Calculated properties

Crystal, Symmetry, Case, Method, Remark, Result
perovskite SrZrO3, -, "(001) film at +3% biaxial strain, space group Pnma, pseudocubic axes a ≤ b", LDA, the same calculation in r2SCAN+rVV10 missed its lab check; r2SCAN+rVV10 missed a lab check of how strain shifts anatase's soft mode, wavenumber of the soft transverse optical phonon polarised along a 106 cm⁻¹; soft-mode frequency along the b axis 106 cm⁻¹; soft TO mode frequency for E ∥ c 120 cm⁻¹; relative weight of the soft mode in the phonon part of the permittivity (E ∥ a) 0.46; soft-mode dielectric strength normalised to the sum over all polar phonons (E ∥ b) 0.46; relative weight of the soft mode in the phonon part of the permittivity (E ∥ c) 0.38
"NH2/NH-terminated amorphous Si3N4 (4.3 NH2/nm², 4.3 NH/nm²)", -, "reaction N-H* + HfCl4 → N-HfCl3* + HCl at a full inhibitor layer of dichlorodimethylsilane (bound by SiMe2Cl2 + H* → SiC2H6Cl* + HCl; 2.6 per nm²), less one molecule per cell,, lateral cell area 1.16 nm², under 10 Pa of gas", transition-state theory on HSE06-D3(BJ)//r²SCAN+rVV10, "not checked against measurements; from a constrained structure, not a true saddle; its edge-sharing tetrahedra may be unusually reactive; one patch of a glass that a learned potential made; the products lie above the transition state; the slab has a lower form; with estimated vibrations", "log10 of the net rate per site in s⁻¹ at 150 °C, for this reaction in the absence of competing ones -2.4; log10 of the net rate per site in s⁻¹ at 250 °C, for this reaction in the absence of competing ones 1.2; log10 of the net rate per site in s⁻¹ at 350 °C, for this reaction in the absence of competing ones 3.3"
the 180° domain wall on (21-30) in wurtzite ZnSe, -, "an IDB* with a kink every 2½ cells, whose step moves those kinks, at +3% biaxial strain across the polar axis", PBEsol, not checked against measurements, "σDW 116.7 mJ/m²; DW migration barrier (whole wall, one step) 71.7 mJ/m²; ΔP across the domain wall 110.0 μC/cm2"
Si2N2O, Cmc2_1, "N vacancy, q = +1", r²SCAN, the vacancy's electrons may be shared out unevenly, q_Bader(Si) for one atom 3.2 Å from the defect center 3.13 e; q_Bader(Si) for one atom 3.3 Å from the defect center 3.13 e; q_Bader(Si) for one atom 3.5 Å from the defect center 3.13 e; q_Bader(O) for one atom 3.5 Å from the defect center -1.64 e
Ta(OMe)5 adsorbed on bare Cu(111), -, "molecular adsorption, coverage 0.67 nm⁻²", r²SCAN+rVV10, "this method missed its lab check; counts from the monomer, though the vapour can be largely dimers", ΔE_ads (negative means binding) -1.52 eV
α-cristobalite SiO2(101) with 4.9 single silanols per nm², -, "etch step (*O)3SiCl + HF(g) → (*O)2SiClF + *OH (HF breaking the Si-O back bond), 1.63 nm² cell", rev-vdW-DF2//r²SCAN+rVV10, r2SCAN+rVV10 missed its lab check on barriers, forward barrier from the adsorbed state 1.51 eV; TS energy relative to isolated reactants 0.91 eV; backward barrier 0.24 eV
"dehydrogenation of HCOOH* to HCOO* by adsorbed N,N'-dimethylacetamidinate to form the adsorbed amidine on Ni(111)", -, "HMe-amd: N,N'-dimethylacetamidine, Me-amd: N,N'-dimethylacetamidinate", harmonic transition-state theory on optB88-vdW//rev-vdW-DF2, the same calculation in rev-vdW-DF2 missed its lab check on barriers, "log10 of the forward rate coefficient in s⁻¹ per surface site at 200 °C, for unit coverages of the reactants 8.2; log10 of the forward rate coefficient in s⁻¹ per surface site at 300 °C, for unit coverages of the reactants 8.8; log10 of the forward rate coefficient in s⁻¹ per surface site at 400 °C, for unit coverages of the reactants 9.2; lg(k_rev/s⁻¹) at 300 °C, site-normalised, unit coverages 7.2"
clean AlN(10-10) surface, -, "surface N atom (bonded to 3 Al, and to Ti of the adsorbate; level with the adsorbate-free surface's top heavy atom; one of 2 alike) beside intact adsorbed TiCl4, surface concentration Γ = 1.08 nm⁻²", PBEsol ΔSCF on r²SCAN+rVV10 geometries, "its lab check passed, but had no case like this; partly dissociated, with a bond stretched by over 18%", binding energy Eb of the nitrogen 1s level with respect to the vacuum level of the surface without adsorbates (calibrated to one measured line) 401.71 eV; N 1s binding energy shift relative to the substrate peak 0.35 eV
Sc–O bond cleavage in Sc(OH)2(H2O)-OSc(OH)2(H2O) (a cluster model of Sc2O3) by F⁻ in aqueous solution, -, "explicit solvation by 3 extra H2O, etchant conc. 1 M, alternate mechanism to the lowest found, via initial addition of the new ligand to the metal", PBE0-D3(BJ)/SMD//B3LYP-D4, "this method missed its lab check; the metal has fewer neighbors than in many solids, so may react far more easily than its film; the metal may hold too few waters; ωB97M-V's barriers on metals are below measured ones; forms with a further bridge, which can be much lower, were left out", Δ‡G at 25 °C (greatest increase from the reactants or any preceding local minimum) 43.7 kJ/mol
the gas-phase dissociation GeH2(py)⁻ → GeH2⁻ + pyridine, -, py: pyridine, ωB97M-V//ωB97X-D3(BJ), not checked against measurements, E_diss at 0 K 0.61 eV
"Si(100)-(2×1) slab fully H-capped at the dimers, one H per dimer atom", -, "etch step (*Ge)2(*GeH)SiH + H(g) → (*Ge)2SiH2 + *GeH• (H• breaking the Si-Ge dimer bond, from the Si side; Ge in place of three of the site's Si neighbours), 1.18 nm^2 surface supercell", HSE06-D3(BJ)//r²SCAN+rVV10 with a CCSD(T) cluster correction, not checked against measurements, reaction energy with the separated reactants as the zero of energy -1.41 eV
dissociation of gaseous AlF(OH) into AlF and OH, -, -, CCSD(T)//ωB97X-D3(BJ), not checked against measurements, BDE at 0 K 3.29 eV